compound & space group & system & method & remark & result \\
\hline
Mo$_2$C & Pbcn, no. 60 & gallium diffusion by exchange with a vacancy, substituting for Mo, with an Mo vacancy partner, cell setting a < c < b & PBEsol on r²SCAN geometries & not checked against measurements; activation energies built on it missed their lab check & in-plane migration barrier, (010) plane 2.96 eV; upper-bound activation energy for migration in three dimensions 3.04 eV; peak energy of the highest impurity–vacancy exchange step, measured from the most strongly bound impurity–vacancy pair 0.70 eV \\
CH$_3$CH$_2$OH(ads) → CH$_2$CH$_2$OH(ads) + H(ads) on acetylacetonate-covered Mo(110) (2.3 ligands/nm²) & - & 1.75 nm² cell, acac: acetylacetonate & harmonic transition-state theory on r²SCAN+rVV10//rev-vdW-DF2 & the same calculation in rev-vdW-DF2 missed its lab check on clean surfaces' barriers; the layer has a lower arrangement that the search missed & base-10 logarithm of the forward reaction rate constant in s⁻¹ at 200 °C 3.7; base-10 logarithm of the forward reaction rate constant in s⁻¹ at 300 °C 5.1; base-10 logarithm of the forward reaction rate constant in s⁻¹ at 400 °C 6.1; log10(k$_{rev}$/s⁻¹) at 300 °C, per site at unit coverages 2.0 \\
the aqueous cleavage of the Si-Si bond of SiF3-SiH3 (a cluster model of silicon) by water (helped by H3PO4) & - & 3 further explicit waters, etchant at 1 mol/L, associative path & ωB97M-V/C-PCM//B3LYP-D4 & this method missed its lab check; the change with temperature is unreliable & log10 of the Eyring rate constant per bond (s⁻¹) at 80 °C and 1 M etchant -8.1; log10 of the Eyring rate constant per bond (s⁻¹) at 160 °C and 1 M etchant -6.2 \\
Sn & I41/amd & white-tin-type structure, in shear on (010) along [001], other stresses relaxed & GGA-PBEsol & so low a stress is rough, and there may be a later peak; past the peak, where the crystal may have given way & true (Cauchy) shear stress when sheared by 7.9% 1.02 GPa \\
*RhCl(CO)$_2$ → *Rh(CO)$_2$ + *Cl on Rh(211) predosed with boron to 10.3 atoms nm⁻² & - & supercell area of 1.07 nm² & rev-vdW-DF2 & this method missed its lab check on clean surfaces' barriers & apparent activation barrier, referenced to the gas-phase reactant -3.72 eV \\
MoSi$_2$ & I4/mmm, no. 139 & iridium diffusion by exchange with a vacancy, starting from an Ir_Si–V_Si pair, whose minimum-energy arrangement puts Ir on the Mo sublattice & PBEsol on r²SCAN geometries & not checked against measurements; may not be converged with the cell's size; the host rearranges differently round the pair and the lone vacancy & solute–vacancy binding energy (positive = attractive) 1.17 eV \\
α-cristobalite SiO$_2$(101) slab with 4.9 single Si–OH groups per square nanometer of surface & - & reaction O-GaCl2* + H2O → O-GaCl(OH)* + HCl (co-reactant's ligand exchange; following O-H* + GaCl3 → O-GaCl2* + HCl; the grafted Ga is bonded to one O and one OH of the surface), cell area 1.63 nm² & transition-state theory on HSE06-D3(BJ)//r²SCAN+rVV10 & r2SCAN+rVV10 missed its lab check on barriers; a higher saddle may lie on the way & decadic logarithm of the unimolecular rate constant (s⁻¹) for reaction of the adsorbed complex at 400 °C 2.1 \\
zircon (ZrSiO$_4$) & - & nitrogen-for-oxygen substitution (NO), total spin moment of 1 μB in the +4 charge state and 2 μB in the +3 charge state & HSE & it has rearranged away from the named sites; the same atoms are lower as another defect; one charge is never the lowest (negative U); one vibration describes it poorly; such values missed their lab check & accepting-mode phonon energy ħΩ for charge state +4, along the +4/+3 configuration coordinate 65 meV; Huang–Rhys factor on the q = +3 potential energy surface, starting from the q = +4 structure 5.4; accepting-mode phonon energy ħΩ for charge state +3, along the +4/+3 configuration coordinate 57 meV; emission FWHM at 0 K for electron capture in charge state +4 0.41 eV \\
reaction Ru(Me-amd)2(CO)2* → Ru(Me-amd)2(CO)* + CO* on Al-terminated RuAl(100) precovered with 22.3 Ru per nm² & - & 1.61 nm² cell, Me-amd: N,N'-dimethylacetamidinate & optB88-vdW//rev-vdW-DF2 & the same calculation in rev-vdW-DF2 missed its lab check on clean surfaces' barriers; the program warned about an electronic state; the search may have missed a lower arrangement of the layer & apparent activation barrier, referenced to the gas-phase reactant -6.25 eV \\
amorphous HfSiO4 & - & reaction Si-O + HBr → Si-Br + H-O of one molecule with one Si-O bond, at one 1.61 Å bond picked for a low transition state, with the attacked Si bonded to 4 O, and the leaving O to 1 Si and 1 Hf at an angle of 109° to the bond, at the transition state & r²SCAN+rVV10 & a learned potential made the glass; other bonds change too; the attacked bond doesn't fully break; a higher saddle may lie on the way & distance between the attacked Si and the leaving O 1.73 Å; internuclear distance r between the attacked silicon and the bromine of the attacking molecule 2.63 Å; d(Br_molecule–H_transferred) 2.61 Å; interatomic distance between the departing O and the migrating H 0.97 Å \\
fifth transition state in the aqueous cleavage of the Si-N bond of Si(NH2)2-NH in the ring Si(NH2)2NH(SiH2NH)3 (a cluster model of silicon nitride) by HF with H3O⁺ & - & 3 further explicit waters, etchant at 1 mol/L, its parts already together, associative path; at this point: Si-N breaks & ωB97M-V/SMD//B3LYP-D4 & - & Wiberg bond index of the Si–N bond to the leaving group 0.08; partial charge on the central Si from IAO population analysis 1.82 e; IAO partial charge of the leaving nitrogen atom -1.02 e \\
Ir & Fm-3m, no. 225 & defect pair of silicon and off-center oxygen, each replacing one iridium atom,, 108 atoms in the defect-free supercell & r²SCAN & this method missed its lab check on indium's pairs in Cu and Ag; may include binding to the vacancy beside O; the interaction reaches far, so further shells and periodic images may matter & E$_b$ of the most stable configuration found (E$_b$ > 0 for attraction) 1.339 eV \\